First-principles data

formula & space group & system & method & remark & bulk modulus B0 [GPa] \\
\hline
Ta₄CoRh & No. 216 & - & DFT (PBEsol) & not the ground state; doubtful & 185 \\
V₇Cu & No. 139 & - & DFT (PBEsol) & - & 195 \\
Al₅P₂As₃ & No. 44 & - & MACE-MPA-0 (machine-learned potential) & - & 88 \\
GaAl₄Sb₅ & No. 119 & - & HSE06 hybrid DFT & - & 56 \\
WCo₂ & No. 12 & - & DFT (PBEsol) & - & 305 \\
Cs₂TlAlCl₆ & No. 225 & in the unit cell of Cs₂TlRhCl₆ & DFT (PBEsol) & - & 29 \\
BeCP₂ & No. 122 & - & r2SCAN meta-GGA & - & 45 \\
VMnCoNi & No. 47 & - & DFT-LDA & - & 268 \\
MoCoGaC & No. 186 & - & HSE06 hybrid DFT & - & 215 \\
CuMn₂NbO₆ & No. 146 & - & HSE06 hybrid DFT & - & 125 \\
MnCu₂Ga & No. 225 & input structure in space group I4/mmm & r2SCAN meta-GGA & - & 127 \\
GdSc₂ZnN & No. 123 & - & DFT (PBEsol) & - & 100 \\